We ran r²SCAN on AlNa3P2 [C2/c] and found that its shortest distance from Al to its first shell of neighbours is 2.409 Å and its longest distance from Al to its first shell of neighbours is 2.409 Å.
We ran GGA-PBEsol on AgAl3 [C2/m] and found that its shortest distance from Al to its first shell of neighbours is 2.737 Å and its longest distance from Al to its first shell of neighbours is 2.921 Å.
When AlScSi2O7 [C2] is calculated with GGA-PBE, the shortest distance from Al to its first shell of neighbours is 1.918 Å and the longest distance from Al to its first shell of neighbours is 2.003 Å.
When AlGa2As2Sb [Cm] is calculated with GGA-PBE, the shortest distance from Al to its first shell of neighbours is 2.481 Å and the longest distance from Al to its first shell of neighbours is 2.683 Å.
We ran GGA-PBE on ordered Ga1.5Al0.5O3 [Cm] and found that its shortest distance from Al to its first shell of neighbours is 1.888 Å and its longest distance from Al to its first shell of neighbours is 2.048 Å.
When AlCu2Pt [C2/m] is calculated with GGA-PBE, the shortest distance from Al to its first shell of neighbours is 2.599 Å and the longest distance from Al to its first shell of neighbours is 2.837 Å.
We ran GGA-PBE on Ga2AlN3 [Cm] and found that its shortest distance from Al to its first shell of neighbours is 1.899 Å and its longest distance from Al to its first shell of neighbours is 1.924 Å.
When Al5In [C2/m] is calculated with GGA-PBE, the shortest distance from Al to its first shell of neighbours is 2.852 Å and the longest distance from Al to its first shell of neighbours is 3.247 Å.